First-principles data

Within HSE06, the (100) surface of TiMo2Al2 (space group P4/mbm) (10.1 Å film) is found to have a density of states within about 0.2 eV of the Fermi energy of 0.400 states/eV per atom. Ru substituting for Ir in IrGaAl4 (space group Fddd) (1 in 4) was studied in N12, where its substitution energy equals 1.15 eV.